Simulation summary

Cs2ZrPCl in P-6m2 by PET-OMat-S (machine-learned potential) => bulk modulus 23 GPa
ordered NbAs₀.₅P₀.₅ in Cc by MACE-MPA-0 (machine-learned potential) => bulk modulus 197 GPa
ordered ZnS₀.₂₅Se₀.₅Te₀.₂₅ in P3m1 by SevenNet-0 (machine-learned potential) => bulk modulus 55 GPa
ordered Hg₀.₂₅Mg₀.₇₅S₀.₇₅Se₀.₂₅ in P3m1 by r2SCAN => bulk modulus 57 GPa
InScO3 in C2/m by SevenNet-0+D3(BJ) (machine-learned potential) => bulk modulus 137 GPa
marcasite-type ruthenium diarsenide in Pnnm by PBE => bulk modulus 151 GPa
Au3Ag in Pm-3m, on the lattice of Au3Zn by LDA => bulk modulus 217 GPa
rock-salt hafnium mononitride in Fm3̄m by PBE => bulk modulus 272 GPa [expt.: bulk modulus = 306 GPa (rock salt)]
Al₃AsNP in P3m1 by MACE-MPA-0 (machine-learned potential) => bulk modulus 96 GPa
BiNiSc in F4̄3m, cell parameters taken from ScNiSb by PBEsol+U => bulk modulus 135 GPa
Al₂GaIn₃P₆ in P3m1 by PBEsol => bulk modulus 75 GPa
β-germanium(IV) nitride by PET-OMAD-S (machine-learned potential) => bulk modulus 184 GPa [expt.: bulk modulus = 218 GPa (β)]